Simulation summary

Within RPBE on r²SCAN geometries, one impact of a neutral 50 eV Xe atom on fluorinated (-111)-oriented surface of monoclinic-phase HfO2 with fluorine at 18.3 atoms per square nanometre (normal incidence, aimed 0.1 Å from the highest Hf atom, on a line passing 0.54 Å from an F 1.8 Å above the top and 0.10 Å from an Hf at the top, slab at 0 K) (remark: not checked against measurements; a longer run might end differently; one trajectory, not a mean; too near zero to tell its sign) is found to have an E_final − E_initial (relaxed slab + outgoing species at rest vs. untouched slab + free projectile) of 0.11 eV.

the reaction Zr(cyclo[C(CH2)CHCHCHCH])* → Zr* + cyclo[C(CH2)CHCHCHCH]* on Al-terminated D023-ZrAl3(110) was studied in rev-vdW-DF2 (remark: this method missed its lab check; a much lower path may exist), where its forward activation barrier from the adsorbed reactant equals 2.56 eV.

An O atom (bonded to 4 Zn; 3.34 Å from the defect) at an O vacancy with one H 2.2 Å away (charge -1; as H on metal; the missing O was bonded to 2 In and 1 Zn; the metals nearest to the vacant site are Zn at 1.7 Å, In at 1.7 Å, In at 1.9 Å, Zn at 3.1 Å and Zn at 3.5 Å) in amorphous In-Zn-O with In:Zn = 1:1 was studied in r²SCAN (remark: not checked against measurements; a learned potential made the glass; it may ionize in a larger cell; metals trap two of the electrons, and in HSE06 such forms are almost never as stable as charge +1; without the cell's charged background, about 0.2 eV higher per unit of positive charge; with the core hole its sign may differ), where its initial-state O 1s core-level binding energy shift relative to the O average in the defect-free film equals 0.20 eV and its initial-state oxygen 1s core-electron binding energy minus that of the same atom without the defect equals -0.05 eV.

the product complex of the gas-phase ligand exchange Rh(acac)(cod) + SiH3N(CH3)2 → Rh(N(CH3)2)(cod) + SiH3OC(CH3)(CHC(CH3)(O)) (singlet; acac: acetylacetonate, cod: 1,5-cyclooctadiene) was studied in ωB97X-D3(BJ), where its entropy relative to the separated reactants at 298 K and 1 bar equals -202.2 J/(mol K), its length of the extra rhodium-silicon bond connecting the two reaction partners equals 2.63 Å, its Mayer bond order (MBO) of the additional Rh–Si bond linking the reactants equals 0.30, its length of the extra rhodium-hydrogen bond connecting the two reaction partners equals 1.67 Å, its Mayer bond order (MBO) of the additional Rh–H bond linking the reactants equals 0.49 and its net charge of the first reactant fragment from Hirshfeld population analysis equals 0.15 e.

Y on La's site next to interstitial H in hexagonal La2O3 (space group P-3m1) (charge 0, spin 1/2, about Cs symmetry, nucleus: La with 7 O at 2.35 to 2.74 Å, 4.81 Å from the atom with the most spin, mean of 2 alike) was studied in PBEsol on HSE06 geometries (remark: this charge is never the stable one; the isotropic part lacks core polarization), where its ¹³⁹La isotropic hyperfine coupling constant equals 26.1 MHz and its lanthanum-139 axial hyperfine parameter b (with A∥ = a + 2b) equals 4.90 MHz.

Within PBEsol on HSE06 geometries, a defect pair of P replacing Si and P replacing Si (PSi–PSi) in sinoite (disilicon dinitride oxide) (defect charge -1, electron spin 1/2, point symmetry ~C1) (remark: this charge is never the stable one) is found to have a net unpaired spin on all nitrogen atoms combined of 0.14 electrons, a net unpaired spin on all oxygen atoms combined of 0.15 electrons, a net unpaired spin on all phosphorus atoms combined of 0.64 electrons and a net unpaired spin on all silicon atoms combined of 0.06 electrons.

a 4-atom Zn cluster on Ta(110) (lowest flat-lying form) was studied in r²SCAN+rVV10, where its shortest Zn-Zn internuclear distance in the cluster equals 2.65 Å, its nearest-neighbour distance to surface Ta equals 2.63 Å, its Bader charge transfer from the cluster to the support (positive when the cluster loses electrons) equals -1.04 e, its μ_spin(cluster), Hirshfeld equals 0.0 μB and its cluster–substrate binding energy excluding the relaxation of the detached cluster (positive = bound) equals 7.94 eV.

octafluorocyclobutane adsorbed on bare β-Si3N4(0001) (0.67 intact molecules per nm²) was studied in RPBE-D3//r²SCAN+rVV10 (remark: not checked against measurements; the surface is metastable, as it has a lower form; at best metastable, as a reacted form is lower in r2SCAN+rVV10), where its adsorption energy (negative if bound) equals -0.24 eV.

Within PBEsol on rescaled r²SCAN geometries, cleavage along a (001) plane doped with Zr at Mo sites in MoSi2 (molybdenum disilicide) (space group No. 139) (C11b-type structure, Zr coverage 2.44 nm⁻² (1 per 4 in-plane primitive cells), neutral supercell, cut across a 1.33 Å interplanar gap, both faces Si-terminated) (remark: not checked against measurements) is found to have a rigid ΔW_sep per Zr atom (doped minus pure crystal) of -0.71 eV, a rigid-block cohesive strength estimated at the separation of maximum traction in r2SCAN of 34.0 GPa and a relative change in maximum cleavage stress with respect to the pristine crystal, estimated at the separation where the r²SCAN traction peaks of -5.1 %.

InAu2Lu2 (space group No. 127) was studied in r²SCAN (remark: the lattice has imaginary phonons at 295 K in one or more functionals), where its a-axis lattice constant equals 7.7984 Å.

PtCoO2 (space group R-3m) (delafossite structure, in shear on (0001) along [01-10], other stresses relaxed) was studied in PBEsol (remark: not checked against measurements), where its engineering shear strain at peak shear stress equals 35 %.

The band of the Rh-O stretch of O bonded to Mo and Rh (2 modes per cell) at the reacting site before the step MoO2Cl* → MoO2* + Cl* (earlier: MoO2Cl2 dissociates at its bond to Cl) on Rh(111) (clean) (1.0 nm² supercell) was studied in r²SCAN+rVV10 (remark: such values missed their lab check in r2SCAN+rVV10), where its intensity-weighted average harmonic wavenumber equals 373 1/cm.

incoming N atom adsorbed on Mo(110) with 2.7 CH2CHCH2 per nm² already on the surface (1.12 nm² surface supercell) was studied in rev-vdW-DF2, where its net QTAIM charge on the adsorbate equals -1.24 e, its work function shift upon adsorption equals 0.05 eV and its upper end of the adsorbate's harmonic vibrational spectrum equals 551 1/cm.

Within PBEsol, P substituting for W at the coincidence interface of tetragonal WSi2(110) with N-terminated TiN(111) (one solute atom per 0.71 nm², matched at 4:9 surface cells, rotated by 0.2°, TiN strained by 1.2% and 0.4%) (remark: the same calculation in r2SCAN missed its lab check; an idealized interface, with no sites tried inside the TiN; may depend strongly on the coverage; the fracture surfaces are metastable) is found to have a Δ(2γ_int) per solute atom in the Rice-Wang model, solute on the WSi2 fracture surface (negative = embrittling) of -3.83 eV.

An O atom (bonded to 2 Ga and 1 Zn; 3.71 Å from the defect) at an O vacancy (charge +2; the missing O was bonded to 1 Ga and 3 Zn; nearest metals Zn at 2.2 Å, Ga at 2.3 Å, Zn at 2.5 Å, Zn at 2.6 Å and Ga at 3.1 Å) in amorphous InGaZnO_x (In/Ga/Zn molar ratio 1/3/6) was studied in r²SCAN (remark: not checked against measurements; a learned potential made the glass; includes a lasting rearrangement of the glass; without the cell's charged background, about 0.2 eV higher per unit of positive charge; with the core hole its sign may differ), where its initial-state O 1s core-level binding energy shift relative to the O average in the defect-free film equals -0.18 eV and its initial-state oxygen 1s core-electron binding energy minus that of the same atom without the defect equals -0.41 eV.

Within r²SCAN on HSE06 geometries, a defect pair of Ca replacing Y and N replacing O (CaY–NO) in cubic yttrium oxide (space group No. 206) (charge -1, spin 1/2, on the Y site with 6 O at a mean 2.28 Å, about C1 symmetry, nucleus: O with 3 Y at 2.21 to 2.29 Å and 1 Ca at 2.38 Å, 3.1 Å from the atom with the most spin) (remark: in a test radical the isotropic part was over 25% off the all-electron value) is found to have an isotropic hyperfine interaction with the oxygen-17 nucleus of -2.96 MHz and a ¹⁷O dipolar hyperfine coupling T (A∥ = a_iso + 2T) of -2.37 MHz.